[PBEsol] In solute atom at the Σ3 (111) symmetric tilt grain boundary about [11̄0] in fcc Cu, one solute atom per 0.66 nm² (remark: only its sign in r2SCAN was checked against measurements): free-surface minus interface segregation energy per solute atom (Rice-Wang, negative = embrittling), with the most stable site on either fracture surface = -1.21 eV
[RPBE] RhAl (CsCl prototype), Σ5 (310)[001] symmetric tilt GB, Cu on Rh site, one solute atom per 0.84 nm² (remark: not checked against measurements): free-surface minus interface segregation energy per solute atom (Rice-Wang, negative = embrittling), with the most stable site on either fracture surface = -0.16 eV
[RPBE] interstitial carbon at the (221)[11̄0] Σ9 symmetric tilt grain boundary of CsCl-type RuAl, one solute atom per 0.80 nm² (remark: not checked against measurements): Rice-Wang change in work of separation per solute atom, solute left in its as-cleaved position (negative if embrittling) = -0.62 eV
[r2SCAN] interstitial H at the Σ9 (221)[1-10] symmetric tilt grain boundary in fluorite CoSi2, one solute atom per 1.27 nm² (remark: not checked against measurements): free-surface minus interface segregation energy per solute atom (Rice-Wang, negative = embrittling), with the most stable site on either fracture surface = -0.67 eV, work of separation with solute minus that without, per area (solute at the most stable site of either fracture surface) = -0.08 J m-2, E(solute at its most stable site on either fracture surface) − E(solute on an interstitial site in bulk CoSi₂) = -1.36 eV
[r2SCAN] F at the Σ9 (221)[1-10] symmetric tilt grain boundary in fcc Rh, one solute atom per 0.87 nm² (remark: only its sign was checked against measurements; the host has moments that may be an artifact): Rice-Wang change in work of separation per solute atom, solute left in its as-cleaved position (negative if embrittling) = -1.92 eV, solute-induced change in work of separation, without solute migration to a more stable surface site = -0.35 J m-2
[PBEsol] Ti occupying an Al site at the coincidence-site-lattice Σ3 (112)[11̄0] symmetric tilt boundary in L1_2 Al₃Sc, one solute atom per 1.64 nm² (remark: not checked against measurements; the cut leaves faces that lie above the crystal's plain ones): Rice-Wang change in work of separation per solute atom, solute left in its as-cleaved position (negative if embrittling) = 1.13 eV
[PBEsol] P at the coincidence interface of Mo(110) with TiN(001), one solute atom per 0.84 nm², matched at 12:10 surface cells, rotated by 26.2°, TiN strained by -1.9% and -4.1% (remark: the same calculation in r2SCAN missed its lab check; an idealized interface, with no sites tried inside the TiN; the fracture surfaces are metastable): Rice-Wang embrittlement energy per solute atom, signed negative for embrittlers and positive for cohesion enhancers, solute ending up on the Mo fracture surface = -0.65 eV
[r2SCAN] interstitial O at the coincidence interface of Al-terminated θ-CuAl2(001) with O-terminated α-quartz SiO2(0001), one solute atom per 1.08 nm², matched at 3:5 surface cells, rotated by 15°, SiO2 strained by 3.5% and -0.4% (remark: this method missed its lab check; an idealized interface, with no sites tried inside the SiO2; the partner has distorted; the conductor would break within itself first; the fracture surfaces are metastable; the bare oxygen-rich face may have a lower form): Rice-Wang embrittlement energy per solute atom, signed negative for embrittlers and positive for cohesion enhancers, solute ending up on the CuAl₂ fracture surface = 0.45 eV, change in interfacial work of separation ΔW_sep per area, solute on the CuAl₂ side after fracture = 0.07 J m-2
[PBEsol] MnP-type NiSi with Cl substituted on Ni sites at the (011) twin boundary, one solute atom per 0.66 nm² (remark: not checked against measurements; a lower, rearranged form isn't counted): free-surface minus interface segregation energy per solute atom (Rice-Wang, negative = embrittling), with the most stable site on either fracture surface = -4.61 eV
[PBEsol] O solute at the Ru(0001)∥bcc-Ta(110) CSL interface, one solute atom per 0.76 nm², matched at 6:5 surface cells, rotated by 19.5°, Ta strained by 0.2% and -1.8% (remark: the same calculation in r2SCAN missed its lab check; an idealized interface, with no sites tried inside the Ta; the conductor would break within itself first): Rice-Wang embrittlement energy per solute atom, signed negative for embrittlers and positive for cohesion enhancers, solute ending up on the Ta fracture surface = -1.54 eV
[r2SCAN] O at the bcc Mo Σ5 (210)[001] symmetric tilt GB, one solute atom per 0.89 nm² (remark: only its sign was checked against measurements): Rice-Wang change in work of separation per solute atom, solute left in its as-cleaved position (negative if embrittling) = -1.52 eV, solute-induced change in work of separation, without solute migration to a more stable surface site = -0.27 J m-2
[PBEsol] H solute at the (112̄4)[11̄00] symmetrical tilt grain boundary in hcp Ru, one solute atom per 0.65 nm² (remark: only its sign in r2SCAN was checked against measurements): free-surface minus interface segregation energy per solute atom (Rice-Wang, negative = embrittling), with the most stable site on either fracture surface = -0.44 eV
[PBEsol] substitutional Cl on Mo sites at the MoSi₂(110)/TiN(111) interface (tetragonal MoSi₂, Ti-terminated TiN), one solute atom per 0.71 nm², matched at 4:9 surface cells, rotated by 0.1°, TiN strained by 0.9% and 0.6% (remark: the same calculation in r2SCAN missed its lab check; an idealized interface, with no sites tried inside the TiN; the conductor would break within itself first): Rice-Wang embrittlement energy per solute atom, signed negative for embrittlers and positive for cohesion enhancers, solute ending up on the MoSi₂ fracture surface = -3.20 eV
[RPBE] P at the Ir(111)/TaN(0001) coincidence interface with Ta-terminated WC-type TaN, one solute atom per 1.02 nm², matched at 16:13 surface cells, rotated by 13.9°, TaN strained by 2.7% and 2.7% (remark: the same calculation in r2SCAN missed its lab check; an idealized interface, with no sites tried inside the TaN; the conductor would break within itself first): Rice-Wang embrittlement energy per solute atom, signed negative for embrittlers and positive for cohesion enhancers, solute ending up on the Ir fracture surface = -2.21 eV
[r2SCAN] ruthenium at the commensurate interface between Cu(111) and the Ta-terminated (0001) surface of trigonal Ta₂N, one solute atom per 0.72 nm², matched at 13:9 surface cells, rotated by 13.9°, Ta2N strained by -1.2% and -1.2% (remark: this method missed its lab check; an idealized interface, with no sites tried inside the Ta2N; the conductor would break within itself first): Rice-Wang embrittlement energy per solute atom, signed negative for embrittlers and positive for cohesion enhancers, solute ending up on the Ta₂N fracture surface = -0.14 eV, change in interfacial work of separation ΔW_sep per area, solute on the Ta₂N side after fracture = -0.03 J m-2
[r2SCAN] interstitial B at the NiAl(110)/O-terminated α-quartz SiO₂(0001) interface, one solute atom per 1.74 nm², matched at 15:8 surface cells, rotated by 30°, SiO2 strained by 2.9% and 0.8% (remark: this method missed its lab check; an idealized interface, with no sites tried inside the SiO2; the partner has distorted; the fracture surfaces are metastable; the conductor would break within itself first; the bare oxygen-rich face may have a lower form): Rice-Wang embrittlement energy per solute atom, signed negative for embrittlers and positive for cohesion enhancers, solute ending up on the NiAl fracture surface = 0.21 eV, change in interfacial work of separation ΔW_sep per area, solute on the NiAl side after fracture = 0.02 J m-2
[RPBE] Mg at the coincidence interface of Cu(111) with Ti(0001), one solute atom per 0.66 nm², matched at 4:3 surface cells, rotated by 30°, Ti strained by -0.6% and -0.6% (remark: the same calculation in r2SCAN missed its lab check; an idealized interface, with no sites tried inside the Ti; the conductor would break within itself first): Rice-Wang embrittlement energy per solute atom, signed negative for embrittlers and positive for cohesion enhancers, solute ending up on the Cu fracture surface = -0.31 eV
[r2SCAN] interstitial N at the coincidence interface of NiAl(110) with bcc Ta(110), one solute atom per 0.70 nm², matched at 2:3 surface cells, rotated by 0°, Ta strained by 0.1% and 0.1% (remark: this method missed its lab check; an idealized interface, with no sites tried inside the Ta; the conductor would break within itself first): Rice-Wang embrittlement energy per solute atom, signed negative for embrittlers and positive for cohesion enhancers, solute ending up on the NiAl fracture surface = 2.27 eV, change in interfacial work of separation ΔW_sep per area, solute on the NiAl side after fracture = 0.52 J m-2
[PBEsol] Au-segregated Cu(111)/Ru(0001) coincidence interface, one solute atom per 0.72 nm², matched at 13:12 surface cells, rotated by 16.1°, Ru strained by -2.7% and -2.7% (remark: the same calculation in r2SCAN missed its lab check; an idealized interface, with no sites tried inside the Ru; the conductor would break within itself first): Rice-Wang embrittlement energy per solute atom, signed negative for embrittlers and positive for cohesion enhancers, solute ending up on the Cu fracture surface = -0.56 eV
[RPBE] S at the Rh(111)/β-Si₃N₄(0001) coincidence interface, one solute atom per 1.56 nm², matched at 25:3 surface cells, rotated by 30°, Si3N4 strained by 2% and 2% (remark: the same calculation in r2SCAN missed its lab check; an idealized interface, with no sites tried inside the Si3N4; includes a transfer of charge that parted faces wouldn't have): Rice-Wang embrittlement energy per solute atom, signed negative for embrittlers and positive for cohesion enhancers, solute ending up on the Si₃N₄ fracture surface = 0.58 eV
[r2SCAN] IrAl (CsCl prototype), Σ5 (310)[001] symmetric tilt GB, P on Al site, one solute atom per 0.85 nm² (remark: not checked against measurements): free-surface minus interface segregation energy per solute atom (Rice-Wang, negative = embrittling), with the most stable site on either fracture surface = -1.48 eV, work of separation with solute minus that without, per area (solute at the most stable site of either fracture surface) = -0.28 J m-2, solute segregation energy to the free surface of IrAl, substitutional bulk reference, most favourable site on either fracture surface (negative favours segregation) = -3.78 eV
[PBEsol] S substituting for Rh at the coincidence interface of RhAl(110) with O-terminated α-quartz SiO2(0001), one solute atom per 1.25 nm², matched at 10:6 surface cells, rotated by 0°, SiO2 strained by 0.9% and -1.1% (remark: the same calculation in r2SCAN missed its lab check; an idealized interface, with no sites tried inside the SiO2; the partner has distorted; the fracture surfaces are metastable; the conductor would break within itself first; the bare oxygen-rich face may have a lower form): Rice-Wang embrittlement energy per solute atom, signed negative for embrittlers and positive for cohesion enhancers, solute ending up on the RhAl fracture surface = -0.79 eV
[RPBE] sulfur substituted for silicon at the coincidence interface joining the silicon-terminated (111) faces of CoSi₂ and 3C-SiC, one solute atom per 1.10 nm², matched at 9:13 surface cells, rotated by 13.9°, SiC strained by 1.5% and 1.5% (remark: the same calculation in r2SCAN missed its lab check; an idealized interface, with no sites tried inside the SiC; includes a transfer of charge that parted faces wouldn't have): Rice-Wang embrittlement energy per solute atom, signed negative for embrittlers and positive for cohesion enhancers, solute ending up on the SiC fracture surface = -1.02 eV
[PBEsol] B in an interstitial site at the NiAl(110)–Ru(0001) coincidence boundary, one solute atom per 0.93 nm², matched at 8:15 surface cells, rotated by 30°, Ru strained by -0.2% and -2.2% (remark: the same calculation in r2SCAN missed its lab check; an idealized interface, with no sites tried inside the Ru; the conductor would break within itself first): Rice-Wang embrittlement energy per solute atom, signed negative for embrittlers and positive for cohesion enhancers, solute ending up on the Ru fracture surface = 0.33 eV
[PBEsol] ruthenium at the coincidence-lattice interface of molybdenum (110) with the aluminum-terminated (0001) face of α-phase Al₂O₃, one solute atom per 0.77 nm², matched at 11:4 surface cells, rotated by 7.1°, Al2O3 strained by 2.4% and -3.9% (remark: the same calculation in r2SCAN missed its lab check; an idealized interface, with no sites tried inside the Al2O3; the cell's two interfaces act on each other across the thin layer): Rice-Wang embrittlement energy per solute atom, signed negative for embrittlers and positive for cohesion enhancers, solute ending up on the Mo fracture surface = -0.22 eV
[RPBE] C at the Σ7 (321)[-111] symmetric tilt grain boundary in fcc Ir, one solute atom per 0.83 nm² (remark: only its sign in r2SCAN was checked against measurements): free-surface minus interface segregation energy per solute atom (Rice-Wang, negative = embrittling), with the most stable site on either fracture surface = -1.06 eV
[RPBE] Mg at the Cu(111)/TaN(0001) coincidence interface with Ta-terminated WC-type TaN, one solute atom per 0.66 nm², matched at 4:3 surface cells, rotated by 30°, TaN strained by -0.6% and -0.6% (remark: the same calculation in r2SCAN missed its lab check; an idealized interface, with no sites tried inside the TaN; the conductor would break within itself first): Rice-Wang embrittlement energy per solute atom, signed negative for embrittlers and positive for cohesion enhancers, solute ending up on the TaN fracture surface = -0.43 eV
[PBEsol] Ti at the Ru(0001)/Si-terminated 3C-SiC(111) coincidence interface, one solute atom per 0.76 nm², matched at 4:3 surface cells, rotated by 30°, SiC strained by 1.4% and 1.4% (remark: the same calculation in r2SCAN missed its lab check; an idealized interface, with no sites tried inside the SiC; a lower, rearranged form on a fracture surface isn't counted; includes a transfer of charge that parted faces wouldn't have): Rice-Wang embrittlement energy per solute atom, signed negative for embrittlers and positive for cohesion enhancers, solute ending up on the SiC fracture surface = 1.58 eV
[r2SCAN] N at the coincidence-lattice interface between Ir(111) and Si-terminated 3C-SiC(111), one solute atom per 0.77 nm², matched at 4:3 surface cells, rotated by 30°, SiC strained by 1.9% and 1.9% (remark: this method missed its lab check; an idealized interface, with no sites tried inside the SiC; the conductor would break within itself first; includes a transfer of charge that parted faces wouldn't have): Rice-Wang embrittlement energy per solute atom, signed negative for embrittlers and positive for cohesion enhancers, solute ending up on the SiC fracture surface = -2.06 eV, change in interfacial work of separation ΔW_sep per area, solute on the SiC side after fracture = -0.43 J m-2
[PBEsol] Al solute at the Cu(111)∥bcc-Ta(110) CSL interface, one solute atom per 0.78 nm², matched at 14:10 surface cells, rotated by 10.2°, Ta strained by 3.1% and -2.7% (remark: the same calculation in r2SCAN missed its lab check; an idealized interface, with no sites tried inside the Ta; the conductor would break within itself first): Rice-Wang embrittlement energy per solute atom, signed negative for embrittlers and positive for cohesion enhancers, solute ending up on the Ta fracture surface = 0.83 eV
[PBEsol] S substituting for Si at the coincidence interface of B20 CoSi(001) with Ru(0001), one solute atom per 0.96 nm², matched at 5:15 surface cells, rotated by 11.6°, Ru strained by 2.5% and -1.4% (remark: the same calculation in r2SCAN missed its lab check; an idealized interface, with no sites tried inside the Ru; the interface was relaxed in a higher electronic state; the conductor would break within itself first): Rice-Wang embrittlement energy per solute atom, signed negative for embrittlers and positive for cohesion enhancers, solute ending up on the Ru fracture surface = -0.83 eV
[PBEsol] Sn at the Cu(111)/β-Si₃N₄(0001) coincidence interface, one solute atom per 0.50 nm², matched at 9:1 surface cells, rotated by 0°, Si3N4 strained by -0.3% and -0.3% (remark: the same calculation in r2SCAN missed its lab check; an idealized interface, with no sites tried inside the Si3N4; the conductor would break within itself first; the fracture surfaces are metastable): Rice-Wang embrittlement energy per solute atom, signed negative for embrittlers and positive for cohesion enhancers, solute ending up on the Cu fracture surface = -1.15 eV